DFT results

At the r2SCAN (VASP) level, Ga on B's site at the coherent twin boundary on (111) in BAs (F-43m, #216) (twinned by rotation, not reflection, net charge 0) shows a relaxation volume far from the fault of 15.6 Å³.
At the DFT-r2SCAN level, a sulfur–boron defect pair (SN–BAl) in w-AlN (lowest-energy configuration for each charge state) (remark: not checked against measurements) shows a relaxation volume for q = +1, EF at the VBM of 2.3 Å³, a relaxation volume of the defect with charge +1, electron chemical potential at the CBM of 9.1 Å³, a linear strain dependence of the formation energy under in-plane biaxial tension on (001), defect charge +1, Fermi level pinned at the valence band edge of 39 meV/%, a strain sensitivity of the defect formation energy under [100] uniaxial tensile stress, signed minimum over orientations (q = +1, Fermi level at VBM) of -6 meV/% and a max. dE_f/dε over orientations (uniaxial stress ∥ [100], tensile ε > 0, q = +1, EF = E_VBM) of 53 meV/%.
At the DFT-r2SCAN level, manganese on the aluminum site (MnAl) in rhombohedral LaAlO3 (R-3c, #167) (lowest-energy configuration for each charge state) (remark: rough, as the host's stress is far from linear; not checked against measurements) shows a relaxation volume for q = +1, EF at the VBM of 1.1 Å³ and a relaxation volume of the defect with charge +1, electron chemical potential at the CBM of 0.1 Å³.
At the DFT-r2SCAN level, B trapped at a vacancy of Ta in Ta2N (P-31m, #162) (B coordination: 5 Ta + 2 N) (remark: rough, from a coarse k-mesh) shows a relaxation volume of 0.9 Å³.
According to DFT-PBEsol, an interstitial sulfur atom (S_i) in 3C-SiC (in the lowest-lying minimum on its diffusion path) (remark: not checked against measurements) has a relaxation volume for q = +2, EF at the VBM of 20.4 Å³ and a relaxation volume of the defect with charge +2, electron chemical potential at the CBM of 19.1 Å³.
According to HSEsol, a lithium–fluorine defect pair (LiBe–FO) in wurtzite BeO (lowest-energy configuration for each charge state) (remark: not checked against measurements) has a relaxation volume for q = +1, EF at the VBM of 6.2 Å³, a relaxation volume of the defect with charge +1, electron chemical potential at the CBM of 14.1 Å³, a linear strain dependence of the formation energy under in-plane biaxial tension on (001), defect charge +1, Fermi level pinned at the valence band edge of -137 meV/%, a strain sensitivity of the defect formation energy under [100] uniaxial tensile stress, signed minimum over orientations (q = +1, Fermi level at VBM) of -56 meV/% and a max. dE_f/dε over orientations (uniaxial stress ∥ [100], tensile ε > 0, q = +1, EF = E_VBM) of -48 meV/%.
According to DFT-r2SCAN, diffusion of interstitial boron in PtAl2 (Fm-3m, #225) (B on the Pt site with that atom kicked out in the ground state, at the highest saddle point for 3D diffusion, where B has 2 Al and 2 Pt neighbors) (remark: rough, from a coarse k-mesh) has a relaxation volume of 13.3 Å³.
According to DD-r2SCAN, S on As's site next to a vacancy of Ga in CuAu-I ordered InGaAs2 (P-4m2) (an ordered alloy, in its lowest form at each charge) (remark: not checked against measurements) has a relaxation volume for q = -2, EF at the VBM of -15.1 Å³, a relaxation volume of the defect with charge -2, electron chemical potential at the CBM of -47.0 Å³, a linear strain dependence of the formation energy under in-plane biaxial tension on (001), defect charge -2, Fermi level pinned at the valence band edge of 96 meV/%, a minimum strain derivative of the defect formation energy over orientations, uniaxial tension along [100] of the tetragonal cell, charge state -2, Fermi level at the VBM of 34 meV/% and a formation energy change per unit tensile strain under uniaxial stress along [100] (tetragonal axes), highest value over orientations, q = -2, EF at the valence band maximum of 60 meV/%.
According to DFT-HSE06, a beryllium–iron defect pair (Be_i–Fe_Ga) in wurtzite GaN (P63mc, #186) (lowest-energy configuration for each charge state) (remark: not checked against measurements) has a relaxation volume for q = +1, EF at the VBM of 7.2 Å³, a relaxation volume of the defect with charge +1, electron chemical potential at the CBM of 13.3 Å³, a linear strain dependence of the formation energy under in-plane biaxial tension on (001), defect charge +1, Fermi level pinned at the valence band edge of -89 meV/%, a strain sensitivity of the defect formation energy under [100] uniaxial tensile stress, signed minimum over orientations (q = +1, Fermi level at VBM) of -32 meV/% and a max. dE_f/dε over orientations (uniaxial stress ∥ [100], tensile ε > 0, q = +1, EF = E_VBM) of -27 meV/%.
At the DD-r2SCAN level, a titanium–lithium defect pair (TiGa–LiGa) in monoclinic Ga2O3 (lowest-energy configuration for each charge state) (remark: not checked against measurements) shows a V_rel (q = 0) of 2.9 Å³.
At the DD-r2SCAN level, Mg on Si's site next to interstitial H in alpha-quartz SiO2 (P3221) (in its lowest form at each charge) (remark: not checked against measurements) shows a relaxation volume for q = -1, EF at the VBM of 18.8 Å³, a relaxation volume of the defect with charge -1, electron chemical potential at the CBM of -1.9 Å³, a linear strain dependence of the formation energy under in-plane biaxial tension on (001), defect charge -1, Fermi level pinned at the valence band edge of -112 meV/%, a strain sensitivity of the defect formation energy under [100] uniaxial tensile stress, signed minimum over orientations (q = -1, Fermi level at VBM) of -75 meV/% and a max. dE_f/dε over orientations (uniaxial stress ∥ [100], tensile ε > 0, q = -1, EF = E_VBM) of -2 meV/%.
At the DFT-r2SCAN level, a vacancy–yttrium defect pair (VO–YHf) in o-HfO2 (Pca21, #29) (lowest-energy configuration for each charge state) (remark: not checked against measurements) shows a V_rel (q = 0) of 4.3 Å³.
At the DFT-HSE06 level, Al on Sn's site next to Sb on Sn's site in rutile SnO2 (P42/mnm) (in its lowest form at each charge) (remark: not checked against measurements) shows a V_rel (q = 0) of -10.6 Å³, a strain derivative of the formation energy in charge state 0 under tensile biaxial strain in the (001) plane of 123 meV/% and a slope of defect formation energy vs. axial tensile strain, uniaxial stress in the [100] direction, q = 0 of 26 meV/%.
According to DFT-r2SCAN, an added Co atom in NiSi2 (Fm-3m, #225) (kick-out configuration on an Ni site) (remark: the real crystal may never be dilute in its defects) has a relaxation volume in a 192-site supercell of 3.2 Å³, a nearest defect atom–Si distance of 2.31 Å and a QTAIM charge of the Co defect atom of -0.95 e.
According to DD-r2SCAN, a hydrogen–arsenic defect pair (H_i–As_Te) in zinc-blende CdTe (lowest-energy configuration for each charge state) (remark: not checked against measurements) has a V_rel (q = 0) of 1.1 Å³, a strain derivative of the formation energy in charge state 0 under tensile biaxial strain in the (001) plane of -2 meV/%, a lowest slope of formation energy vs. tensile strain among defect orientations, uniaxial stress along [110], charge 0 of -3 meV/% and a highest slope of formation energy vs. tensile strain among defect orientations, uniaxial stress along [110], charge 0 of 1 meV/%.
According to DFT-r2SCAN, Cl on O's site next to Hf on Al's site in alpha-Al2O3 (R-3c) (in its lowest form at each charge) (remark: the pair may not be bound; not checked against measurements) has a relaxation volume for q = +2, EF at the VBM of 21.6 Å³, a relaxation volume of the defect with charge +2, electron chemical potential at the CBM of 37.5 Å³, a linear strain dependence of the formation energy under in-plane biaxial tension on (001), defect charge +2, Fermi level pinned at the valence band edge of -423 meV/%, a strain sensitivity of the defect formation energy under [100] uniaxial tensile stress, signed minimum over orientations (q = +2, Fermi level at VBM) of -185 meV/% and a max. dE_f/dε over orientations (uniaxial stress ∥ [100], tensile ε > 0, q = +2, EF = E_VBM) of -130 meV/%.